First-principles data

rev-vdW-DF2 run on HfTaGe [Ima2, no. 46] finished: D(E) averaged from about 0.2 eV below to about 0.2 eV above EF = 0.512 states/eV per atom
HSE06 run on ScAgCuSi [F-43m, no. 216] finished: D(E) averaged from about 0.2 eV below to about 0.2 eV above EF = 0.249 states/eV per atom, average vF = 8.936 10⁵ m/s
r²SCAN run on LaSnN [P4/nmm, no. 129] finished: D(E) averaged from about 0.2 eV below to about 0.2 eV above EF = 0.818 states/eV per atom, Drude plasma energy ħω_p averaged over directions = 4.386 eV, ab-plane unscreened plasma frequency = 5.322 eV, free-carrier plasma energy in the c direction = 1.030 eV, direction-averaged resistivity scaling figure of merit (ρ0λ) = 14.02 10⁻¹⁶ Ω m², ρ0λ within the basal plane = 9.725 10⁻¹⁶ Ω m²
r²SCAN run on Ti2Pt2Au2InAl [P-4m2] finished: D(E) averaged from about 0.2 eV below to about 0.2 eV above EF = 0.540 states/eV per atom
OFR2 run on CdRhPdZn [F-43m, no. 216] finished: D(E) averaged from about 0.2 eV below to about 0.2 eV above EF = 0.237 states/eV per atom, average vF = 7.574 10⁵ m/s
BLYP run on TaCuSi2 [P4/nmm, no. 129] finished: D(E) averaged from about 0.2 eV below to about 0.2 eV above EF = 0.183 states/eV per atom
rev-vdW-DF2 run on ZrRhPdAu [Pmmm, no. 47] finished: D(E) averaged from about 0.2 eV below to about 0.2 eV above EF = 0.198 states/eV per atom, average vF = 3.594 10⁵ m/s
r²SCAN run on YCuMnGe2 [I-4m2, no. 119] finished: D(E) averaged from about 0.2 eV below to about 0.2 eV above EF = 0.396 states/eV per atom, DOS spin polarization near EF = -36.84 %, largest atomic spin magnetic moment = 3.651 μB